Computed values

PdGe [P63/mmc] by r2SCAN meta-GGA => ⟨V_Bader⟩(Pd) 17.7 Å³, ⟨V_Bader⟩(Ge) 16.0 Å³
Rb12Au6O [R-3] by r2SCAN meta-GGA => density of states at the Fermi energy including spin-orbit interaction 0.71 per eV per atom
Rb3Dy2TmTe6 [C2/m, #12] by HSE06 hybrid DFT (remark: 4f levels left out) => computed bandgap energy 2.0 eV
Na3Sc3CrTe8 [R-3m, #166] by r2SCAN+rVV10 => occupation n_3d per Sc atom 1.7, occupation n_3d per Cr atom 4.8, centre of gravity of the occupied Cr 3d states with respect to the Fermi energy -1.71 eV, occupation n_5s per Te atom 1.8, centre of gravity of the occupied Te 5s states with respect to the Fermi energy -10.47 eV, occupation n_5p per Te atom 4.7
Eu2CuO4 [I4/mmm] by r2SCAN+U => cell volume per atom 13 A^3/atom
Y4MgAg2Au [R-3m, #166] by r2SCAN meta-GGA => heat of formation -0.4 eV/atom
CsSrNbS4 [P2_1/m, #11] by r2SCAN+rVV10 => nearest-neighbour bond length d(Nb–S) 2.26 angstrom, nearest-neighbour bond length d(Sr–S) 3.03 angstrom, nearest-neighbour bond length d(Cs–S) 3.50 angstrom
La8P3Te4S [R-3m] by r2SCAN+rVV10 => imaginary part of the interband dielectric function at 0.5 eV 35, imaginary part of the interband dielectric function at 0.75 eV 9.1, imaginary part of the interband dielectric function at 1 eV 15, imaginary part of the interband dielectric function at 1.25 eV 6.0, imaginary part of the interband dielectric function at 1.5 eV 2.9, imaginary part of the interband dielectric function at 2 eV 1.7
Zr4Fe5Al [P4/mmm, #123] by r2SCAN meta-GGA => magnetic moment per atom 0.3 μB per atom
ErMn2Ge2 [I4/mmm, #139] by r2SCAN meta-GGA => occupation n_4p per Ge atom 3.3, centre of gravity of the occupied Ge 4p states with respect to the Fermi energy -3.47 eV
CaIn2Bi2 [Cmcm, #63] by r2SCAN+rVV10 => CIELAB lightness 87, CIE 1976 a* coordinate 1, b* value 3, chroma in the CIE L*a*b* colour space 3
Mg2Pd9As [P4/mmm, #123] by r2SCAN meta-GGA => real permittivity ε′ at 633 nm -6.7, imaginary part of the relative permittivity at 633 nm 26
CeYO2S [P3m1, #156] by r2SCAN meta-GGA => effective density of states for holes at T = 300 K 1.2e+21 cm⁻³, energy offset ΔE to the next same-spin valence band 2.91 eV, energy separation between the spin-up and spin-down valence-band maxima 2.67 eV
Zn3Al2Se6 [R3] by HSE06 hybrid DFT => computed bandgap energy 2.8 eV
RbHgPdCl5 [C2/c, #15] by r2SCAN+rVV10 => occupation n_4p per Rb atom 6.0, VBM-referenced center of mass of the occupied Rb 4p partial DOS -9.45 eV, occupation n_5d per Hg atom 10, VBM-referenced center of mass of the occupied Hg 5d partial DOS -6.00 eV, occupation n_4d per Pd atom 8.7, VBM-referenced center of mass of the occupied Pd 4d partial DOS -1.77 eV
Yb2Co2SiC [Immm, #71] by r2SCAN meta-GGA => cell volume per atom 16 A^3/atom
Nb3AuSn [P2_1/m, #11] by r2SCAN meta-GGA => cell volume per atom 18 A^3/atom
Sc3RuGaAl2Ge2 [Amm2, #38] by r2SCAN meta-GGA => mean ε2 over 800–2500 nm (interband only, no Drude term) 20
Zr5Zn4Si4 [I4/m] by r2SCAN meta-GGA => ω_p 2.70 eV, root mean square (RMS) electron velocity on the Fermi surface 3.79 ×10⁵ m/s, electrical resistivity times electron MFP 27.4 ×10⁻¹⁶ Ω m², ω_p,min 2.52 eV, maximum plasma frequency 3.03 eV, ρλ along the most favorable axis 22.0 ×10⁻¹⁶ Ω m²
τ-Mo2Co21B6 by r2SCAN meta-GGA => ω_p 2.42 eV, root mean square (RMS) electron velocity on the Fermi surface 1.68 ×10⁵ m/s, electrical resistivity times electron MFP 18.2 ×10⁻¹⁶ Ω m², spin polarisation of the current 49 %
NaAlP [C2/m, #12] by r2SCAN meta-GGA => mean atoms-in-molecules (AIM) charge on Na 0.83 e, mean atoms-in-molecules (AIM) charge on Al 1.43 e, mean atoms-in-molecules (AIM) charge on P -2.26 e
TaWTe4 [Pmn2_1, #31] by r2SCAN+rVV10 => imaginary part of the interband dielectric function at 0.5 eV 17, imaginary part of the interband dielectric function at 0.75 eV 19, imaginary part of the interband dielectric function at 1 eV 19, imaginary part of the interband dielectric function at 1.25 eV 13, imaginary part of the interband dielectric function at 1.5 eV 8.8, imaginary part of the interband dielectric function at 2 eV 9.9
PdAgSn2 [P-3m1, #164] by r2SCAN meta-GGA => density of states at the Fermi energy including spin-orbit interaction 0.35 per eV per atom
Hf6CrGa2 [P-62m, #189] by r2SCAN meta-GGA => largest spin magnetic moment in an atom-centered sphere 2.41 Bohr magnetons